Computed values

When Na2NiO3 (Fddd) is calculated with r2SCAN+U, the Ni 3d PDOS per atom integrated over occupied states is 8.0, the centre of gravity of the occupied Ni 3d states with respect to the top of the valence band is -3.27 eV, the O 2p PDOS per atom integrated over occupied states is 5.0 and the centre of gravity of the occupied O 2p states with respect to the top of the valence band is -2.03 eV. We ran r²SCAN on PdInGa5 (P4/mmm) and found that its Pd 4d PDOS per atom integrated over occupied states is 9.2, its centroid of the occupied Pd 4d PDOS (E$_F$ = 0) is -3.95 eV, its In 5s PDOS per atom integrated over occupied states is 1.2, its centroid of the occupied In 5s PDOS (E$_F$ = 0) is -4.60 eV, its In 5p PDOS per atom integrated over occupied states is 1.6 and its centroid of the occupied In 5p PDOS (E$_F$ = 0) is -4.81 eV. We ran r²SCAN on calcium lanthanum zinc silicide (Ca$_2$LaZn$_4$Si$_4$) (Immm, no. 71) and found that its La 5d PDOS per atom integrated over occupied states is 2.5, its centroid of the occupied La 5d PDOS (E$_F$ = 0) is -2.34 eV, its La 4f PDOS per atom integrated over occupied states is 0.2, its centroid of the occupied La 4f PDOS (E$_F$ = 0) is -1.99 eV, its Zn 3d PDOS per atom integrated over occupied states is 9.9 and its centroid of the occupied Zn 3d PDOS (E$_F$ = 0) is -7.82 eV. We ran r2SCAN+rVV10 on sodium indium protactinium telluride (Na$_3$InPa$_2$Te$_6$) (C2/m, no. 12) and found that its Te 5s PDOS per atom integrated over occupied states is 1.7, its centre of gravity of the occupied Te 5s states with respect to the top of the valence band is -11.17 eV, its Te 5p PDOS per atom integrated over occupied states is 4.5 and its centre of gravity of the occupied Te 5p states with respect to the top of the valence band is -2.77 eV. We ran r²SCAN on zirconium indium bismuth nitride (Zr$_4$InBiN$_2$) (P$\bar{6}$m2, no. 187) and found that its Zr 4d PDOS per atom integrated over occupied states is 2.8, its centroid of the occupied Zr 4d PDOS (E$_F$ = 0) is -2.93 eV, its In 5s PDOS per atom integrated over occupied states is 1.2, its centroid of the occupied In 5s PDOS (E$_F$ = 0) is -5.67 eV, its In 5p PDOS per atom integrated over occupied states is 2.2 and its centroid of the occupied In 5p PDOS (E$_F$ = 0) is -2.61 eV. We ran r²SCAN on barium tin niobium oxide (BaSnNb$_2$O$_8$) (C2/m, no. 12) and found that its Nb 4d PDOS per atom integrated over occupied states is 2.7, its centre of gravity of the occupied Nb 4d states with respect to the top of the valence band is -2.65 eV, its O 2p PDOS per atom integrated over occupied states is 4.9 and its centre of gravity of the occupied O 2p states with respect to the top of the valence band is -1.62 eV. When tungsten cobalt boride (WCo$_{10}$B$_3$) (Fm$\bar{3}$m, no. 225) is calculated with r²SCAN, the W 5d PDOS per atom integrated over occupied states is 5.0, the centroid of the occupied W 5d PDOS (E$_F$ = 0) is -3.55 eV, the Co 3d PDOS per atom integrated over occupied states is 7.8, the centroid of the occupied Co 3d PDOS (E$_F$ = 0) is -2.59 eV, the B 2p PDOS per atom integrated over occupied states is 2.9 and the centroid of the occupied B 2p PDOS (E$_F$ = 0) is -4.64 eV. When LiNdP$_4$N$_8$ (Pnma, no. 62) is calculated with r²SCAN, the Nd 5d PDOS per atom integrated over occupied states is 1.3, the centre of gravity of the occupied Nd 5d states with respect to the top of the valence band is -3.02 eV, the P 3p PDOS per atom integrated over occupied states is 1.4, the centre of gravity of the occupied P 3p states with respect to the top of the valence band is -6.89 eV, the N 2p PDOS per atom integrated over occupied states is 4.4 and the centre of gravity of the occupied N 2p states with respect to the top of the valence band is -3.51 eV. We ran r2SCAN+U on barium europium manganese oxide (BaEu$_2$Mn$_2$O$_7$) (Cmcm, no. 63) and found that its Ba 5p PDOS per atom integrated over occupied states is 5.9, its centroid of the occupied Ba 5p PDOS (E$_F$ = 0) is -11.57 eV, its Eu 5d PDOS per atom integrated over occupied states is 1.1, its centroid of the occupied Eu 5d PDOS (E$_F$ = 0) is -3.80 eV, its Eu 4f PDOS per atom integrated over occupied states is 6.4 and its centroid of the occupied Eu 4f PDOS (E$_F$ = 0) is -0.87 eV. When Pd3CuAs (P21/m) is calculated with r²SCAN, the As 4p PDOS per atom integrated over occupied states is 3.4 and the centroid of the occupied As 4p PDOS (E$_F$ = 0) is -4.91 eV. We ran r2SCAN+rVV10 on ordered Cs$_{0.5}$Rb$_{0.5}$CuSe (P2$_1$/m, no. 11) and found that its Cs 5p PDOS per atom integrated over occupied states is 6.0, its centre of gravity of the occupied Cs 5p states with respect to the top of the valence band is -8.88 eV, its Rb 4p PDOS per atom integrated over occupied states is 6.0, its centre of gravity of the occupied Rb 4p states with respect to the top of the valence band is -11.31 eV, its Cu 3d PDOS per atom integrated over occupied states is 9.8 and its centre of gravity of the occupied Cu 3d states with respect to the top of the valence band is -2.12 eV. When strontium gold zinc germanide (Sr$_2$Au$_4$ZnGe$_3$) (P$\bar{4}$m2, no. 115) is calculated with r²SCAN, the Au 5d PDOS per atom integrated over occupied states is 9.7, the centroid of the occupied Au 5d PDOS (E$_F$ = 0) is -5.11 eV, the Zn 3d PDOS per atom integrated over occupied states is 10, the centroid of the occupied Zn 3d PDOS (E$_F$ = 0) is -7.68 eV, the Ge 4s PDOS per atom integrated over occupied states is 1.7 and the centroid of the occupied Ge 4s PDOS (E$_F$ = 0) is -8.66 eV. When niobium vanadium germanide (Nb$_2$V$_3$Ge) (R$\bar{3}$m, no. 166) is calculated with r²SCAN, the Nb 4d PDOS per atom integrated over occupied states is 4.3, the centroid of the occupied Nb 4d PDOS (E$_F$ = 0) is -1.76 eV, the V 3d PDOS per atom integrated over occupied states is 4.0, the centroid of the occupied V 3d PDOS (E$_F$ = 0) is -1.49 eV, the Ge 4s PDOS per atom integrated over occupied states is 1.3 and the centroid of the occupied Ge 4s PDOS (E$_F$ = 0) is -9.71 eV. When CdAsBr (P21/m) is calculated with r2SCAN+rVV10, the Br 4p PDOS per atom integrated over occupied states is 5.6 and the centre of gravity of the occupied Br 4p states with respect to the top of the valence band is -3.06 eV. When CmCrPo2O (C2/m) is calculated with r²SCAN, the Cm 6d PDOS per atom integrated over occupied states is 1.4, the occupied Cm 6d band center relative to the Fermi level is -3.92 eV, the Cm 5f PDOS per atom integrated over occupied states is 7.2, the occupied Cm 5f band center relative to the Fermi level is -3.54 eV, the Cr 3d PDOS per atom integrated over occupied states is 4.7 and the centroid of the occupied Cr 3d PDOS (E$_F$ = 0) is -2.11 eV. We ran r2SCAN+U on chromium titanium oxide (Cr$_2$TiO$_5$) (C2/c, no. 15) and found that its Cr 3d PDOS per atom integrated over occupied states is 4.1, its centre of gravity of the occupied Cr 3d states with respect to the top of the valence band is -2.56 eV, its Ti 3d PDOS per atom integrated over occupied states is 1.9, its centre of gravity of the occupied Ti 3d states with respect to the top of the valence band is -4.45 eV, its O 2p PDOS per atom integrated over occupied states is 5.0 and its centre of gravity of the occupied O 2p states with respect to the top of the valence band is -3.84 eV. We ran r²SCAN on lanthanum silver antimonide (La$_5$Ag$_2$Sb) (I4/mcm, no. 140) and found that its La 5d PDOS per atom integrated over occupied states is 2.3, its centroid of the occupied La 5d PDOS (E$_F$ = 0) is -1.37 eV, its La 4f PDOS per atom integrated over occupied states is 0.1, its centroid of the occupied La 4f PDOS (E$_F$ = 0) is -1.25 eV, its Ag 4d PDOS per atom integrated over occupied states is 9.7 and its centroid of the occupied Ag 4d PDOS (E$_F$ = 0) is -5.14 eV. When KHg(CN)2I (Cmcm) is calculated with r2SCAN+rVV10, the K 3p PDOS per atom integrated over occupied states is 6.0, the centre of gravity of the occupied K 3p states with respect to the top of the valence band is -12.62 eV, the Hg 5d PDOS per atom integrated over occupied states is 9.8, the centre of gravity of the occupied Hg 5d states with respect to the top of the valence band is -6.80 eV, the C 2p PDOS per atom integrated over occupied states is 2.7 and the centre of gravity of the occupied C 2p states with respect to the top of the valence band is -4.33 eV. We ran r²SCAN on BaSrCaWO$_6$ (P$\bar{1}$, no. 2) and found that its Ba 5p PDOS per atom integrated over occupied states is 5.9, its centre of gravity of the occupied Ba 5p states with respect to the top of the valence band is -10.26 eV, its W 5d PDOS per atom integrated over occupied states is 3.0, its centre of gravity of the occupied W 5d states with respect to the top of the valence band is -3.74 eV, its O 2p PDOS per atom integrated over occupied states is 5.1 and its centre of gravity of the occupied O 2p states with respect to the top of the valence band is -1.69 eV. We ran r2SCAN+rVV10 on Cs$_2$KBP$_2$ (C2/m, no. 12) and found that its Cs 5p PDOS per atom integrated over occupied states is 6.0, its centre of gravity of the occupied Cs 5p states with respect to the top of the valence band is -8.99 eV, its K 3p PDOS per atom integrated over occupied states is 6.0, its centre of gravity of the occupied K 3p states with respect to the top of the valence band is -14.35 eV, its B 2p PDOS per atom integrated over occupied states is 2.5 and its P 3p PDOS per atom integrated over occupied states is 4.2. We ran r²SCAN on Y2IrAl7Ge4 (P-421m) and found that its Y 4d PDOS per atom integrated over occupied states is 2.1, its centroid of the occupied Y 4d PDOS (E$_F$ = 0) is -2.85 eV, its Ir 5d PDOS per atom integrated over occupied states is 8.3, its centroid of the occupied Ir 5d PDOS (E$_F$ = 0) is -3.74 eV, its Al 3p PDOS per atom integrated over occupied states is 2.0 and its centroid of the occupied Al 3p PDOS (E$_F$ = 0) is -4.30 eV. When BiSb$_2$Te$_4$ (R$\bar{3}$m, no. 166) is calculated with r2SCAN+rVV10, the Bi 6s PDOS per atom integrated over occupied states is 2.0, the centroid of the occupied Bi 6s PDOS (E$_F$ = 0) is -11.50 eV, the Bi 6p PDOS per atom integrated over occupied states is 2.8, the centroid of the occupied Bi 6p PDOS (E$_F$ = 0) is -3.97 eV, the Sb 5s PDOS per atom integrated over occupied states is 1.9 and the centroid of the occupied Sb 5s PDOS (E$_F$ = 0) is -9.50 eV. We ran r²SCAN on KGeIO$_6$ (P312, no. 149) and found that its I 5p PDOS per atom integrated over occupied states is 1.5, its centre of gravity of the occupied I 5p states with respect to the top of the valence band is -5.57 eV, its O 2p PDOS per atom integrated over occupied states is 4.9 and its centre of gravity of the occupied O 2p states with respect to the top of the valence band is -1.91 eV. When strontium iridium tantalum oxide (Sr$_2$IrTaO$_6$) (Fm$\bar{3}$m, no. 225) is calculated with r²SCAN, the Ir 5d PDOS per atom integrated over occupied states is 7.0, the centre of gravity of the occupied Ir 5d states with respect to the top of the valence band is -3.03 eV, the Ta 5d PDOS per atom integrated over occupied states is 2.5, the centre of gravity of the occupied Ta 5d states with respect to the top of the valence band is -5.95 eV, the O 2p PDOS per atom integrated over occupied states is 5.1 and the centre of gravity of the occupied O 2p states with respect to the top of the valence band is -4.77 eV. We ran r²SCAN on intermetallic Sc$_6$Fe$_2$Sn (Immm, no. 71) and found that its Sn 5p PDOS per atom integrated over occupied states is 3.5 and its centroid of the occupied Sn 5p PDOS (E$_F$ = 0) is -2.57 eV. When CsAsIF3 (C2/m) is calculated with r²SCAN, the I 5p PDOS per atom integrated over occupied states is 5.5, the centre of gravity of the occupied I 5p states with respect to the top of the valence band is -0.89 eV, the F 2p PDOS per atom integrated over occupied states is 5.6 and the centre of gravity of the occupied F 2p states with respect to the top of the valence band is -5.32 eV. When InPaV2O8 (I-4) is calculated with r²SCAN, the Pa 5f PDOS per atom integrated over occupied states is 1.4, the centre of gravity of the occupied Pa 5f states with respect to the top of the valence band is -4.50 eV, the V 3d PDOS per atom integrated over occupied states is 3.0, the centre of gravity of the occupied V 3d states with respect to the top of the valence band is -4.45 eV, the O 2p PDOS per atom integrated over occupied states is 4.8 and the centre of gravity of the occupied O 2p states with respect to the top of the valence band is -4.83 eV. We ran r²SCAN on intermetallic ScWTcOs (F$\bar{4}$3m, no. 216) and found that its Os 5d PDOS per atom integrated over occupied states is 7.0 and its centroid of the occupied Os 5d PDOS (E$_F$ = 0) is -3.34 eV. When intermetallic Ca$_3$PdSn$_5$ (P$\bar{6}$2m, no. 189) is calculated with r²SCAN, the Pd 4d PDOS per atom integrated over occupied states is 9.4, the centroid of the occupied Pd 4d PDOS (E$_F$ = 0) is -3.31 eV, the Sn 5s PDOS per atom integrated over occupied states is 1.6, the centroid of the occupied Sn 5s PDOS (E$_F$ = 0) is -7.35 eV, the Sn 5p PDOS per atom integrated over occupied states is 3.1 and the centroid of the occupied Sn 5p PDOS (E$_F$ = 0) is -2.76 eV. When zirconium bismuth phosphide (Zr$_5$BiP$_2$) (I4/mcm, no. 140) is calculated with r²SCAN, the P 3p PDOS per atom integrated over occupied states is 3.6 and the centroid of the occupied P 3p PDOS (E$_F$ = 0) is -4.12 eV. We ran r²SCAN on HfTa5Mo6 (Immm) and found that its Hf 5d PDOS per atom integrated over occupied states is 3.0, its centroid of the occupied Hf 5d PDOS (E$_F$ = 0) is -1.83 eV, its Ta 5d PDOS per atom integrated over occupied states is 3.9, its centroid of the occupied Ta 5d PDOS (E$_F$ = 0) is -1.99 eV, its Mo 4d PDOS per atom integrated over occupied states is 5.3 and its centroid of the occupied Mo 4d PDOS (E$_F$ = 0) is -1.88 eV. When sodium nickel cobalt oxide (NaNi$_2$CoO$_6$) (C2/m, no. 12) is calculated with r2SCAN+U, the Ni 3d PDOS per atom integrated over occupied states is 8.0, the centre of gravity of the occupied Ni 3d states with respect to the top of the valence band is -3.60 eV, the Co 3d PDOS per atom integrated over occupied states is 7.1, the centre of gravity of the occupied Co 3d states with respect to the top of the valence band is -1.65 eV, the O 2p PDOS per atom integrated over occupied states is 4.9 and the centre of gravity of the occupied O 2p states with respect to the top of the valence band is -2.98 eV.